Calculated properties

Within PBEsol on r2SCAN geometries, a tin interstitial in TiSi2 (Cmcm) (remark: not checked against measurements; it pushes an atom of Si off its site) is found to have a solution energy (against bulk Sn) of 5.87 eV. Within optB86b-vdW on r2SCAN geometries, a gold substitutional on niobium in NbAl3 (I4/mmm) (remark: not checked against measurements) is found to have a solution energy (against bulk Au and bulk Nb) of 1.83 eV. Within RPBE on r2SCAN geometries, an osmium substitutional on nitrogen in TaN (P-6m2) (remark: not checked against measurements; may not be converged with the cell's size) is found to have a solution energy (against bulk Os and N2) of 10.87 eV. A scandium substitutional on molybdenum in Mo2N (I41/amd) was studied in RPBE on r2SCAN geometries (remark: not checked against measurements; the host's order may not be its lowest; the perfect host can distort, which makes this less sure; may not be converged with the cell's size), where its solution energy (against bulk Sc and bulk Mo) equals -2.28 eV. A potassium substitutional on aluminum in Ru2Al3 (I4/mmm) (lowest-energy inequivalent site) was studied in optB86b-vdW on r2SCAN geometries (remark: not checked against measurements), where its solution energy (against bulk K and bulk Al) equals 6.21 eV. A bismuth substitutional on gold in AuAl2 (Fm-3m) (chemical potentials bounded by the elemental phases or spontaneous vacancy formation, competing compounds not considered) was studied in RPBE on r2SCAN geometries (remark: not checked against measurements), where its solution energy (Au-rich, Bi from bulk Bi) equals 2.86 eV and its solution energy (Al-rich, Bi from bulk Bi) equals 1.61 eV. An aluminum substitutional on nickel in NiSi2 (Fm-3m) (chemical potentials bounded by the elemental phases or spontaneous vacancy formation, competing compounds not considered) was studied in r²SCAN (remark: not checked against measurements), where its solution energy (Ni-rich, Al from bulk Al) equals 2.40 eV and its solution energy (Si-rich, Al from bulk Al) equals 2.06 eV. A chlorine interstitial in Ti (P63/mmc) (lowest-energy site, Cl coordinated by 6 Ti, Cl from HCl with H2 released) was studied in PBEsol on rescaled r2SCAN geometries (remark: not checked against measurements), where its solution energy (without zero-point energy) equals 0.22 eV and its solution energy (with zero-point energy from r2SCAN) equals 0.23 eV. In_i in amorphous Cu50Zr50 (initial guess: largest voids, structure relaxed, mean across sites) was studied in RPBE on r2SCAN geometries (remark: not checked against measurements; a learned potential made the glass), where its solution energy (against bulk In) equals 0.32 eV. An iodine interstitial in TiAl3 (I4/mmm) (lowest-energy site, I kicks out Al and occupies its site, I coordinated by 4 Ti and 8 Al, host Al displaced off-lattice, I referenced to gas-phase I2) was studied in RPBE on rescaled r2SCAN geometries (remark: not checked against measurements; the lowest interstitial has a host atom off its site, which may take a high barrier to reach; a lower, broken-up form of the interstitial isn't counted), where its solution energy (without zero-point energy) equals 5.17 eV and its solution energy (with zero-point energy from r2SCAN) equals 5.19 eV. Within RPBE on r2SCAN geometries, a beryllium interstitial in ZrB2 (P6/mmm) (remark: not checked against measurements; may not be converged with the cell's size; it pushes an atom of B off its site) is found to have a solution energy (against bulk Be) of 5.55 eV. Within r²SCAN, a germanium interstitial in Pd2Si (P-62m) (remark: not checked against measurements) is found to have a solution energy (against bulk Ge) of 0.37 eV. a single Mo interstitial in densified amorphous SiO2 (net charge +2, Fermi energy at midgap, cell average over ground-state sites) was studied in DD-PBE0 on r2SCAN geometries (remark: not checked against measurements; the glass is a bond-switching model), where its solution energy (against a free Mo atom) equals -1.75 eV. An iridium substitutional on nitrogen in NbN (P-6m2) was studied in optB86b-vdW on r2SCAN geometries (remark: not checked against measurements), where its solution energy (against bulk Ir and N2) equals 9.49 eV. Within HSE06 on r2SCAN geometries, one Be interstitial in porous carbon-doped oxide (SiCOH) with a methyl-to-Si ratio of 2/3 (net charge +2, Fermi energy at midgap, cell average over ground-state sites) (remark: not checked against measurements; the glass is a bond-switching model) is found to have a solution energy (against a free Be atom) of -2.35 eV. Within RPBE on rescaled r2SCAN geometries, the V_Si–Cl complex in MoSi2 (I4/mmm) (Cl with 5 Mo and 9 Si neighbors, incl. vacancy formation, μ_Cl from HCl with H2 released, μ_Si from pure Si) (remark: not checked against measurements; vacancy energies converge slowly with the cell's size in this crystal) is found to have a solution energy (without zero-point energy) of 4.69 eV and a solution energy (with zero-point energy from r2SCAN) of 4.69 eV. Zn_i in amorphous Ta39Al14N47 (initial guess: largest voids, structure relaxed, mean across sites) was studied in RPBE on r2SCAN geometries (remark: not checked against measurements; a learned potential made the glass; the glass settled further at some sites), where its solution energy (against bulk Zn) equals 1.81 eV. One H2O molecule in glassy La2Si2O7 (most stable site in a single supercell, center 1.77 Å from the nearest unperturbed host atom, shortest guest–host distance d(H–O) = 1.46 Å) was studied in PBE0-D3(BJ) on r2SCAN+rVV10 geometries (remark: not checked against measurements; a learned potential made the glass; bonds of the glass change; for the intact gas, which may also react with the glass; the energy may include a settling of the glass; a lower site may be missing), where its solution energy (from the free gas, negative if bound) equals -0.99 eV. P trapped at a vacancy of N in HfN (Fm-3m) (P next to 6 Hf, including the vacancy's formation, P taken from P2 gas, removed N referred to the pure element) was studied in r2SCAN+rVV10 on rescaled r2SCAN geometries (remark: not checked against measurements), where its solution energy (without zero-point energy) equals 2.74 eV and its solution energy (with zero-point energy from r2SCAN) equals 2.81 eV. Within PBEsol on r2SCAN geometries, an aluminum substitutional on silicon in TiSi (Pnma) (chemical potentials bounded by the elemental phases or spontaneous vacancy formation, competing compounds not considered) (remark: not checked against measurements) is found to have a solution energy (Ti-rich, Al from bulk Al) of -0.63 eV and a solution energy (Si-rich, Al from bulk Al) of 1.08 eV. Nb_i in amorphous W2C (initial guess: largest voids, structure relaxed, mean across sites) was studied in PBEsol on r2SCAN geometries (remark: not checked against measurements; a learned potential made the glass; an estimate, as the glass settled further at some sites), where its solution energy (against bulk Nb) equals 0.15 eV. Within PBEsol on r2SCAN geometries, Ti on Sc's site in ScAl (Pm-3m) (rich limits set by the pure elements or spontaneous vacancies, ignoring other compounds) (remark: not checked against measurements) is found to have a solution energy (Sc-rich, Ti from bulk Ti) of 0.58 eV and a solution energy (Al-rich, Ti from bulk Ti) of -0.36 eV. A bismuth substitutional on nitrogen in Ti2AlN (P63/mmc) was studied in r²SCAN (remark: not checked against measurements), where its solution energy (against bulk Bi and N2) equals 11.85 eV. an extra Ir in BPSG doped at 3 B and 2 P per 14 Si (net charge -1, Fermi energy at midgap, cell average over ground-state sites) was studied in r²SCAN (remark: not checked against measurements; the glass is a bond-switching model), where its solution energy (against bulk Ir) equals 5.03 eV and its solution energy (against a free Ir atom) equals -2.07 eV.